When As1 Cu2 La1 P1 (No. 107) is calculated with SevenNet-0 (machine-learned potential) (remark: doubtful: it relaxed to a cell whose proportions differ from the given one's by over 8%; without LO-TO splitting), the maximum zone-center phonon frequency (no LO-TO splitting) is 254 cm⁻¹.

When Ag1 Al1 Cd2 O4 (No. 121) is calculated with rSCAN (remark: doubtful: it includes the strain energy of another functional's geometry), the heat of formation is -1.66 eV per atom.

When anti-ThCr2Si2-type Gd₂BiO₂ (biaxial ε_∥ = +2%, (001) plane) is calculated with LDA (VWN), the calculated VBM–CBM gap is 0.00 eV.

We ran HSE06 on Ti2CuIn (P4/mmm) and found that its near-Fermi-level density of states (DOS, window half-width ≈ 0.2 eV) is 0.434 states/eV per atom and its spin polarization around the Fermi energy is 15.82 %.

When Ag1 Cs2 F3 (No. 71) is calculated with vdW-DF3-opt1, the calculated VBM–CBM gap is 2.19 eV.

We ran HSE06 on Ba1 O6 Pb2 Ti1 (No. 99) and found that its heat of formation is -2.01 eV per atom.

When CsKSe6At2 (R3) is calculated with PBEsol (remark: doubtful), the harmonic average of the effective mass of holes over crystal directions is 5.776 m0.

We ran TM on Mn2 Pt1 W1 (No. 123) and found that its net magnetization is 0.95 Bohr magnetons per atom.

When Cr3 Rb3 S4 Se2 (No. 1) is calculated with revTPSS (remark: doubtful: it includes the strain energy of another functional's geometry), the heat of formation is -0.90 eV per atom.

We ran r2SCAN on Ag4ZnCuAl2 (Cmmm) (remark: without LO-TO splitting) and found that its maximum zone-center phonon frequency (no LO-TO splitting) is 251 cm⁻¹.

We ran GFN1-xTB (tight binding) on 3R-WS₂ (No. 160) (+2.4% strain along the [1-100] axis, no transverse cell relaxation) (remark: doubtful: it relaxed to a cell whose proportions differ from the given one's by over 8%) and found that its calculated E_g (direct) is 1.970 eV. As measured, unstrained WS2 (3R, R3m) has a smallest direct gap of 2.06 eV (77 K, A exciton transition energy, exciton binding not added).

When HfNb2O4 (I41/amd) is calculated with HISS, the calculated VBM–CBM gap is 0.00 eV.